First-principles data

With transition-state theory on HSE06-D3(BJ)//r2SCAN+rVV10, we obtain for the reaction Zr(NMe2)4 → ZrC8H24N4* (in which the surface's N-Si bond parts; Zr(NMe2)4 = tetrakis(dimethylamido)zirconium) on a-Si<sub>3</sub>N<sub>4</sub> slab terminated by NH<sub>2</sub> (4.3 nm⁻²) and NH (4.3 nm⁻²) (10 Pa gas pressure, 1.16 nm² cell) (remark: r2SCAN+rVV10 missed its lab check on sticking probabilities; its edge-sharing tetrahedra may be unusually reactive; one patch of a glass that a learned potential made; other bonds change too; the slab has a lower form; with estimated vibrations) a log10 of the net rate per site in s⁻¹, ignoring competing reactions (150 °C) of -7.1, a log10 of the net rate per site in s⁻¹, ignoring competing reactions (250 °C) of -7.0, a log10 of the net rate per site in s⁻¹, ignoring competing reactions (350 °C) of -6.9 and a log10 of the net rate per site in s⁻¹, ignoring competing reactions (450 °C) of -6.8.